First-principles data

With r2SCAN, we obtain for Al3Be14Mn2 (#187) a mean atomic volume of 9 Å³ per atom. Calculations on dibromine trioxide (#2) with r2SCAN+rVV10 yield an E_f of 0.3 eV per atom. With r2SCAN, we obtain for LiNb2O4 (Pnnm) (remark: the magnetic order is undecided) a highest magnetic moment on any atom of 0.04 μB, a volume magnetization μ_0M of 0.03 T and a modulus of the electron spin polarization P(E_F) of 45 %. Calculations on Fe7Al (Pm-3) with r2SCAN yield a net spin moment of 2.3 μB/atom. Calculations on Pd5CoSi2 (#11) with r2SCAN yield a K_0 of 164 GPa. With r2SCAN, we obtain for CaYCuO3 (P21/m) a calculated band gap E_g of 3.1 eV. With r2SCAN+U, we obtain for TiSr2F6 (#63) (remark: the magnetic order is undecided) a highest magnetic moment on any atom of 1.53 μB, a volume magnetization μ_0M of 0.18 T and a ferromagnetic stabilization energy relative to the lowest competing magnetic order of -0.2 meV per magnetic atom. Calculations on TiLaSbS6 (#62) with r2SCAN+rVV10 yield a mean atomic volume of 23 Å³ per atom. Calculations on OsDySr2O6 (#12) with r2SCAN (remark: 4f moments left out) yield a net spin moment of 0.0 μB/atom. With optB86b-vdW, we obtain for Bi2Cu (#164) (NSP calculation) a density of 9.96 g/cc and a total DOS at the Fermi energy of 0.359 per eV per atom. With r2SCAN+DMFT at 600 K with a fixed double counting, paramagnetic, we obtain for V5NbC3 (#12) an E_g (DMFT, paramagnetic) of 0.0 eV, a DMFT mass enhancement of 1.23, a Sommerfeld coefficient γ per formula unit from DMFT of 16.0 mJ/(mol K²), an instantaneous local moment (DFT+DMFT) of 1.81 μB and a long-time local moment from DMFT of 0.18 μB. With r2SCAN, we obtain for In6Rb2Cs (#123) a density of 4.21 g/cc, a decomposition energy ΔE_d (compound minus competing phases) of 49 meV/atom, an atomization energy per atom of 2.07 eV per atom and a total DOS at the Fermi energy of 0.20 per eV per atom. Calculations on AlScPdTe5 (#12) with r2SCAN+rVV10 yield a density of 5.87 g/cc, a decomposition energy ΔE_d (compound minus competing phases) of 43 meV/atom, an atomization energy per atom of 3.82 eV per atom and a total DOS at the Fermi energy of 0.21 per eV per atom. With r2SCAN, we obtain for AlIrHfMg (#216) a density of 10.80 g/cc, a decomposition energy ΔE_d (compound minus competing phases) of 53 meV/atom and an atomization energy per atom of 5.43 eV per atom. Calculations on Cr2SiBi (#129) with r2SCAN+rVV10 yield a net spin moment of 0.0 μB/atom. With r2SCAN, we obtain for Mn2TaC2 (#166) a net spin moment of 1.0 μB/atom. Calculations on the (001) surface of LuVRu4Sn2 (P4/mmm) with r2SCAN yield an E_surf of 2.1 J/m^2. With r2SCAN+rVV10, we obtain for Mn3SiSe5 (I-4m2) a mean atomic volume of 21 Å³ per atom. Calculations on WTl2O6 (#61) with r2SCAN yield a density of 9.58 g/cc and an atomization energy per atom of 4.68 eV per atom. Calculations on the (110) facet of ReTaBaNaO6 (#131) with r2SCAN (remark: may be polar) yield an E_surf of 1.3 J/m^2. Calculations on Nb2FeCo (Cm) with r2SCAN (remark: the magnetic order is undecided) yield a net spin moment of 0.7 μB/atom. With r2SCAN+rVV10, we obtain for Au8Sb6Se17 (#2) (NSP calculation) an E_f of -0.1 eV per atom. Calculations on NbOF (#148) with r2SCAN yield an E_f of -2.8 eV per atom. With r2SCAN, we obtain for V2PdAu2 (C2/m) a K_0 of 152 GPa. Calculations on Sc2HfO5 (C2/c) (no spin) with r2SCAN yield a calculated band gap E_g of 4.5 eV. With r2SCAN, we obtain for BaSr3Pt5 (Pbcm) an E_f of -0.9 eV per atom. With r2SCAN+rVV10, we obtain for TiGaAsO6 (#14) an E_f of -2.3 eV per atom. With r2SCAN, we obtain for Be7C2N2 (R3m) a density of 2.55 g/cc, a decomposition energy ΔE_d (compound minus competing phases) of 79 meV/atom and an atomization energy per atom of 5.31 eV per atom. Calculations on NaF3 (#166) with r2SCAN yield a density of 2.18 g/cc, a decomposition energy ΔE_d (compound minus competing phases) of 39 meV/atom and an atomization energy per atom of 2.39 eV per atom. Calculations on AgYS2 (#166) with r2SCAN yield a calculated band gap E_g of 2.4 eV. With HSE06, we obtain for TcZrO4 (#119) a calculated minimum direct energy gap of 2.99 eV. With r2SCAN, we obtain for the (211) facet of Fe4LuSi2 (#58) a vacuum work function of 4.2 eV.